Computed values

Calculations on scandium aluminum oxide (Sc9Al3O2) in P-3m1 with r²SCAN yield a computed band-gap energy of 0.00 eV. With r²SCAN, we obtain for Rh3Pt in I4/mmm a computed band-gap energy of 0.00 eV.